DFT results

Bi2O2Se in I4/mmm, +0.8% biaxial strain in the (110) plane; PBEsol; strain energy per atom: 1.075 meV atom⁻¹; average in-plane stress (σxx + σyy)/2 (tensile > 0): 1.324 GPa